Calculated properties

Task: estimate the r2SCAN result for a neutral Al-on-Pt antisite in Rh2PtAl [I-4m2] (32-atom cell).
Answer: mean outward shift of the defect site's first shell of neighbours -0.033 Å and largest shift of a host atom 0.240 Å

Task: estimate the r2SCAN result for a neutral Ta-on-Nb antisite in TaNbCo3Al3 [P4mm] (32-atom cell).
Answer: mean outward shift of the defect site's first shell of neighbours -0.005 Å and largest shift of a host atom 0.019 Å

Q: What does r2SCAN give for a neutral Ir monovacancy in trigonal Y3Ir2NiAl3 [P31m, trigonal] (27-atom supercell)?
A: The mean outward shift of the defect site's first shell of neighbours is 0.037 Å and the largest shift of a host atom is 0.129 Å.

Q: What does r2SCAN give for a neutral O monovacancy in rhombohedral Ti8C5O3 [R-3m, rhombohedral] (32-atom supercell)?
A: The mean outward shift of the defect site's first shell of neighbours is 0.013 Å and the largest shift of a host atom is 0.039 Å.